Compound, Space group, Functional, Result
MnZnSiO5, No. 2, r2SCAN+U, elastic modulus c24 19.1 GPa; elastic modulus c25 9.8 GPa; elastic modulus c26 -42.2 GPa; elastic modulus c34 -8.1 GPa; elastic modulus c35 -17.2 GPa; elastic modulus c36 -7.4 GPa
GaZn6Au10, No. 162, r2SCAN meta-GGA, calculated VBM–CBM gap 0.00 eV
Fe2Pd6Ag, C2/m, r2SCAN meta-GGA, density of states at the Fermi level 0.55 per eV per atom
Au2Ba4AsP, No. 10, r2SCAN+rVV10 shifted to the HSE06 gap, calculated onset energy in excess of the band gap Eg 0.08 eV; direct optical absorption onset E_onset at 10 μm⁻¹ 1.74 eV; α at 589 nm (direct transitions only) 27 per μm; theoretical maximum power conversion efficiency of a 0.5 μm thick solar cell from direct absorption 30.1 %